| formula | symmetry | case | theory | remark | result | experimental value |
|---|---|---|---|---|---|---|
| AlSe | Pnnm | - | DFT-LDA | doubtful: it includes the strain energy of another functional's geometry | formation energy per atom -0.60 eV/atom | - |
| Y2CoPtB | P4/mmm | (110) biaxial strain, ε_∥ = +3%, ε_⊥ = 0 | MACE-MPA-0 (machine-learned potential) | - | energy relative to the unstrained structure 24.33 meV atom⁻¹; average in-plane stress (σ_xx + σ_yy)/2 (tensile > 0) 6.503 GPa | - |
| B2 NiMn | Pm-3m | +1.6% strain applied along the [110] axis | r²SCAN-L | - | magnetic moment per atom 2.25 μB/atom | - |
| CoNi5 | P-62m | - | GGA-PBEsol | without LO-TO splitting | top zone-centre optical mode 307 cm⁻¹ | - |
| Cu2Ge2STe3 | R3m | - | optB88-vdW | doubtful | average DOS within approximately ±0.2 eV of the Fermi level 0.528 states/eV per atom | - |
| Mn3Co4Zn | R-3m | - | GAM | - | average DOS within approximately ±0.2 eV of the Fermi level 1.058 states/eV per atom; electron spin polarization in an energy window around E_F -56.70 %; highest spin magnetic moment among all atomic sites 3.278 Bohr magnetons | - |
| Ga4AlP3As2 | R3m | under biaxial strain of -3% in the (10-10) plane | GGA-PBEsol | - | average volume per atom 20.3 A^3/atom | - |
| YScP2 | P4/mmm | - | GGA-PBEsol | - | transverse sound velocity v_t of the polycrystalline aggregate 3.970 km/s; Debye temperature (elastic) 481.1 K | - |
| Fe2P-type Pd2Ge | - | under biaxial strain of -2% in the (0001) plane | LAK | - | average DOS within approximately ±0.2 eV of the Fermi level 0.230 states/eV per atom; energy relative to the unstrained structure 5.070 meV atom⁻¹; average in-plane stress (σ_xx + σ_yy)/2 (tensile > 0) -2.469 GPa | - |
| phi-AgIn2 | I4/mcm | (110) biaxial strain, ε_∥ = -4.5%, ε_⊥ = 0 | r2SCAN meta-GGA | - | lowest Γ-point phonon frequency excluding acoustic modes (imaginary reported as negative) 51.26 cm⁻¹ | - |
| InGaAl4P6 | P3m1 | - | r2SCAN meta-GGA | - | directional harmonic mean hole mass ⟨1/m_h*⟩⁻¹ 0.403 m_e | - |
| ordered GaP0.8Sb0.2 | R3m | P = 1.5 GPa | SG4 | - | average volume per atom 21.1 A^3/atom | - |
| RbNa2TeH | P4/mmm | - | GGA-PBEsol | - | average volume per atom 26.2 A^3/atom | - |
| Cu2MgSiSe2Te2 | Fmm2 | - | r2SCAN meta-GGA | - | average volume per atom 24.7 A^3/atom | - |
| ordered Hg0.5Zn0.5Se | I-42d | P = 4.5 GPa | HISS | - | average volume per atom 24.0 A^3/atom | - |
| rock-salt PbSe | Fm-3m | (110) biaxial strain, ε_∥ = +1%, ε_⊥ = 0 | vdW-DF-cx | without LO-TO splitting | top zone-centre optical mode 60 cm⁻¹ | unstrained PbSe (NaCl type, Fm-3m): zone-centre TO phonon 44 cm⁻¹ (77 K) |